DFT results

Compound & Case & Functional & Remark & Result \\
\hline
reaction Al(acac)(CH3)2* → Al(acac)(CH3)* + CH3* on Co(0001) & acac: acetylacetonate & optB88-vdW//rev-vdW-DF2 & this method puts whole depositions too far uphill & reaction energy at infinite separation of the adsorbed species -0.49 eV \\
surface reaction SiH(CH3)3_ads → SiH(CH3)2_ads + CH3_ads over Ir(111) & - & RPBE//rev-vdW-DF2 & not checked against measurements & reaction energy at infinite separation of the adsorbed species -0.48 eV \\
the reaction Ti(NH3)(Cp)* → Ti(NH2)(Cp)* + H* on N/Ti-terminated TiN(100) & - & rev-vdW-DF2 & this method puts whole depositions too far uphill & reaction energy at infinite separation of the adsorbed species -0.70 eV \\
dissociation of adsorbed CH4 into CH3* and H* on Al-terminated Al3Ti(110) & - & RPBE//rev-vdW-DF2 & not checked against measurements & reaction energy at infinite separation of the adsorbed species 0.73 eV \\
W(110) with 8.0×10¹⁴ cm⁻² F adsorbed on the terrace & etch step *WOF2 + *F → WOF3(g) (the W is an adatom, and takes F from the terrace), 1.13 nm² surface cell & r2SCAN+rVV10 & not checked against measurements & reaction energy excluding product desorption -0.05 eV \\
dehydrated amorphous SiO2 with 1.4 free OH groups per nm² and strained, exposed Si atoms & reaction PH3 → PH2* + H* (with the H going to the surface's O, opening one of the surface's Si-O bonds), 1.45 nm² supercell & rev-vdW-DF2//r2SCAN+rVV10 & not checked against measurements; one patch of a glass that a learned potential made; the slab has a lower form & reaction energy to the adsorbed products, relative to the separated reactants -1.10 eV \\
reaction Mo((CH3)3CN)(N(CH3)2)2* → Mo(N(CH3)2)2* + (CH3)3CN* on Mo(111) & - & r2SCAN+rVV10//rev-vdW-DF2 & this method puts whole depositions too far uphill & reaction energy at infinite separation of the adsorbed species -0.40 eV \\
the reaction MoF3* → MoF2* + F* on Mo/N-terminated β-Mo2N(001) & - & r2SCAN+rVV10//rev-vdW-DF2 & this method puts whole depositions too far uphill & reaction energy at infinite separation of the adsorbed species 0.06 eV \\